ThSiSe (I4/mmm) by DFT (r2SCAN) -> shear elastic modulus 59 GPa, modulus of elasticity in tension 147 GPa
Cu$_{15}$Se$_{8}$ (Pmn2$_{1}$), element: Cu, temperature: 600, vacancies: 0 by PET-MAD corrected by r2SCAN, by classical dynamics (remark: from a line fitted to a curved Arrhenius plot) -> activation energy for Cu diffusion in the perfect crystal from MD with a DFT-corrected potential 0.23 eV
W4O3TeF16 (P1) by DFT (r2SCAN) -> density ρ 4.67 g/cc, formation energy ΔE$_{cp}$ relative to the most competing phases 33 meV/atom, cohesive energy E$_{c}$ 4.96 eV per atom
Ca$_{7}$Zn$_{8}$NiO$_{16}$ (Pmn2$_{1}$), NSP calculation by r2SCANh -> formation enthalpy -2.24 eV per atom
Ge2Si (Cmcm) by DFT (r2SCAN) -> net magnetic moment μ 0.00 μB per atom
Ir$_{3}$BeGa$_{2}$ (P4mm), (109) slab by DFT (r2SCAN) -> surface energy per unit area 1.95 J/m²
Cu2Bi3I2 (R-3m) by r2SCAN+rVV10 -> computed band gap E$_{g}$ 0.00 eV
YScAl (Pnma) by DFT (r2SCAN) -> density ρ 3.71 g/cc, formation energy ΔE$_{cp}$ relative to the most competing phases 17 meV/atom, cohesive energy E$_{c}$ 4.25 eV per atom, DOS(E$_{F}$) 0.88 per eV per atom
LiAgZnSiO$_{4}$ (Pc) by DFT (r2SCAN) -> density ρ 4.91 g/cc, formation energy ΔE$_{cp}$ relative to the most competing phases 15 meV/atom, cohesive energy E$_{c}$ 4.76 eV per atom
NbBe$_{2}$C$_{2}$ (P$\bar{3}$m1) by DFT (r2SCAN) -> formation enthalpy -0.36 eV per atom
RbBa2BiO (P4/mmm) by r2SCAN+rVV10 -> density ρ 6.05 g/cc, cohesive energy E$_{c}$ 3.79 eV per atom
ReSbSiO$_{8}$ (C222$_{1}$) by r2SCAN+rVV10 -> density ρ 4.35 g/cc, formation energy ΔE$_{cp}$ relative to the most competing phases 38 meV/atom, cohesive energy E$_{c}$ 5.44 eV per atom
SrAgAsO$_{4}$ (Cmcm) by hybrid DFT (HSE06) -> computed lowest direct bandgap 4.13 eV, density ρ 5.17 g/cc, formation energy ΔE$_{cp}$ relative to the most competing phases 11 meV/atom
Nb$_{2}$IrB$_{3}$ (P$\bar{3}$m1) by DFT (r2SCAN) -> density ρ 10.36 g/cc, formation energy ΔE$_{cp}$ relative to the most competing phases 150 meV/atom, cohesive energy E$_{c}$ 7.03 eV per atom, DOS(E$_{F}$) 0.45 per eV per atom
Hf5As4 (I4/m) by DFT (r2SCAN) -> cell volume per atom 22.4 Å3/atom
KLi$_{8}$CuCo$_{5}$Si$_{5}$O$_{20}$ (Cc), (010) slab by r2SCAN+U -> cation-site CO adsorption energy -2.30 eV